At the r²SCAN+rVV10 level, PoTe (space group P3221, #154) shows a formation energy from the elements of 0.0 eV per atom.

According to r²SCAN+rVV10, Ta2W3GeSi9 (space group I4mm, #107) has a formation energy from the elements of -0.3 eV per atom.